DFT results

Compound  Symmetry  System  Functional  Mean distance to the nearest neighbour [Å]  Distance between the film's outermost nuclei [Å]  Shortest distance between two atoms [Å]
Ti4InBiN2  P-6m2  (11-20) surface, 6.4 Å film  r²SCAN  2.232  5.970  1.959